DFT results

Formula & Case & Functional & Remark & Log10 of the desorption rate constant in s⁻¹ (200 °C) & Log10 of the desorption rate constant in s⁻¹ (300 °C) & Log10 of the desorption rate constant in s⁻¹ (400 °C) \\
\hline
CpH on the Hf/N-terminated HfN(100) surface & - & detailed balance with unit sticking on optB88-vdW//rev-vdW-DF2 & the same calculation in rev-vdW-DF2 missed its lab check on binding energies; the program warned about an electronic state & -2.5 & 1.0 & 3.5 \\
SiO adsorbed on Al3Sc(111) exposing both Al and Sc atoms & - & detailed balance with unit sticking on RPBE//rev-vdW-DF2 & the same calculation in rev-vdW-DF2 missed its lab check on binding energies & -4.6 & -1.0 & 1.5 \\
Zn(Me-amd)(C2H5) adsorbed on Ni(111) & Me-amd: N,N'-dimethylacetamidinate & detailed balance with unit sticking on optB88-vdW//rev-vdW-DF2 & the same calculation in rev-vdW-DF2 missed its lab check on binding energies; some starts fell apart, so it may be short-lived & -6.5 & -1.7 & 1.6 \\
SiHBr3* on TiSi2(131) (C54 phase, Si/Ti termination, cell with a < b < c) & - & detailed balance with unit sticking on optB88-vdW//rev-vdW-DF2 & the same calculation in rev-vdW-DF2 missed its lab check on binding energies; some starts fell apart, so it may be short-lived & 3.2 & 5.5 & 7.0 \\
Ru(PhEt)(chd) adsorbed on Ru(10-15) & PhEt: ethylbenzene, chd: 1,3-cyclohexadiene & detailed balance with unit sticking on rev-vdW-DF2 & this method missed its lab check on binding energies; a bond is so stretched that an adsorbate may be little more than its pieces; some starts fell apart, so it may be short-lived & -40.7 & -30.3 & -23.0 \\
SiH3CH2CHCH2 adsorbed on Si-terminated CoSi2(111) & - & detailed balance with unit sticking on r²SCAN+rVV10//rev-vdW-DF2 & the same calculation in rev-vdW-DF2 missed its lab check on binding energies & 7.9 & 9.6 & 10.8 \\
CH4 adsorbed on the Rh(211) surface & - & detailed balance with unit sticking on r²SCAN+rVV10//rev-vdW-DF2 & the same calculation in rev-vdW-DF2 missed its lab check on binding energies; the slab's lower magnetic state isn't used & 9.9 & 10.4 & 10.8 \\
N2 adsorbed on CoSi(100) exposing both Co and Si atoms & - & detailed balance with unit sticking on r²SCAN+rVV10//rev-vdW-DF2 & the same calculation in rev-vdW-DF2 missed its lab check on binding energies; the slab's lower magnetic state isn't used & 4.3 & 6.2 & 7.5 \\
cyclo[CH2CH2CH2CH2CH2CH2CH2CH2](ads) on Ir(111) & - & detailed balance with unit sticking on optB88-vdW//rev-vdW-DF2 & the same calculation in rev-vdW-DF2 missed its lab check on binding energies & 6.7 & 8.4 & 9.6 \\
AlF3 adsorbed on the Mo(110) surface & - & detailed balance with unit sticking on optB88-vdW//rev-vdW-DF2 & the same calculation in rev-vdW-DF2 missed its lab check on binding energies & -4.1 & -0.6 & 1.9 \\
Al(Me-amd)(C2H5)2 on the Al/Ir-terminated IrAl(110) surface & Me-amd: N,N'-dimethylacetamidinate & detailed balance with unit sticking on r²SCAN+rVV10//rev-vdW-DF2 & the same calculation in rev-vdW-DF2 missed its lab check on binding energies & -3.1 & 1.3 & 4.3 \\
adsorbed cyclic C(CHCH3)CHCHCHCH on the NiAl(110) surface exposing both Al and Ni & - & detailed balance with unit sticking on rev-vdW-DF2 & this method missed its lab check on binding energies & 4.6 & 7.0 & 8.7 \\
C2H6* on the Ni-terminated δ-Ni2Si(100) surface (axes b < a < c) & - & detailed balance with unit sticking on rev-vdW-DF2 & this method missed its lab check on binding energies & 11.1 & 11.6 & 12.0 \\
C6H6 adsorbed on Si-terminated tetragonal MoSi2(112) & - & detailed balance with unit sticking on optB88-vdW//rev-vdW-DF2 & the same calculation in rev-vdW-DF2 missed its lab check on binding energies & 8.3 & 9.9 & 10.9 \\
SiO on the Al-terminated (100) surface of RuAl & - & detailed balance with unit sticking on RPBE//rev-vdW-DF2 & the same calculation in rev-vdW-DF2 missed its lab check on binding energies & -4.9 & -1.1 & 1.5 \\
NO adsorbed on the Co(0001) surface & - & detailed balance with unit sticking on optB88-vdW//rev-vdW-DF2 & the same calculation in rev-vdW-DF2 missed its lab check on binding energies & -10.5 & -5.8 & -2.5 \\
CH3CHO adsorbed on the W(110) surface & - & detailed balance with unit sticking on rev-vdW-DF2 & this method missed its lab check on binding energies & -5.3 & -1.3 & 1.5 \\
SiH3N(CH3)2 adsorbed on CsCl-type RuSi(110) with Ru/Si termination & - & detailed balance with unit sticking on rev-vdW-DF2 & this method missed its lab check on binding energies & -3.1 & 0.7 & 3.4 \\
Al(acac)(CH3)2 adspecies on the (110) surface of Al/Co-terminated CoAl & acac: acetylacetonate & detailed balance with unit sticking on r²SCAN+rVV10//rev-vdW-DF2 & the same calculation in rev-vdW-DF2 missed its lab check on binding energies; the slab's lower magnetic state isn't used & -4.5 & 0.1 & 3.3 \\
CH2CHCHCCH2 adsorbed on Ni/Si-terminated NiSi(010) (axes b < a < c) & - & detailed balance with unit sticking on r²SCAN+rVV10//rev-vdW-DF2 & the same calculation in rev-vdW-DF2 missed its lab check on binding energies & -21.2 & -14.0 & -9.0 \\
HCHO adsorbed on Si-terminated NiSi2(111) & - & detailed balance with unit sticking on RPBE//rev-vdW-DF2 & the same calculation in rev-vdW-DF2 missed its lab check on binding energies & 8.6 & 10.0 & 11.0 \\
CH3CH2CH3 on the Si-terminated (10-12) surface of TaSi2 & - & detailed balance with unit sticking on rev-vdW-DF2 & this method missed its lab check on binding energies & 11.8 & 12.3 & 12.5 \\
NbF3 on the Si-terminated (10-12) surface of NbSi2 & - & detailed balance with unit sticking on RPBE//rev-vdW-DF2 & the same calculation in rev-vdW-DF2 missed its lab check on binding energies; the surface itself rearranges; some starts fell apart, so it may be short-lived & -5.8 & -1.5 & 1.4 \\
CH3NH2 adsorbed on Si-terminated Mo3Si(110) & - & detailed balance with unit sticking on optB88-vdW//rev-vdW-DF2 & the same calculation in rev-vdW-DF2 missed its lab check on binding energies & 4.2 & 6.4 & 7.9 \\
CH2NH adsorbed on Al-terminated θ-CuAl2(001) & - & detailed balance with unit sticking on rev-vdW-DF2 & this method missed its lab check on binding energies & -8.3 & -3.8 & -0.6 \\
AlClF2 adsorbed on Al-terminated γ-TiAl(110) & - & detailed balance with unit sticking on r²SCAN+rVV10//rev-vdW-DF2 & the same calculation in rev-vdW-DF2 missed its lab check on binding energies; the slab's lower magnetic state isn't used & -8.5 & -4.1 & -1.0 \\
F(ads) on tetragonal WSi2(112), Si-terminated & - & detailed balance with unit sticking on rev-vdW-DF2 & this method missed its lab check on binding energies & -45.1 & -34.7 & -27.4 \\
H2O on the Al-terminated (110) surface of Al3Ti & - & detailed balance with unit sticking on r²SCAN+rVV10//rev-vdW-DF2 & the same calculation in rev-vdW-DF2 missed its lab check on binding energies & 9.3 & 10.3 & 10.9 \\
HF adsorbed on Mo/N-terminated β-Mo2N(001) & - & detailed balance with unit sticking on rev-vdW-DF2 & this method missed its lab check on binding energies & 9.6 & 10.4 & 11.0 \\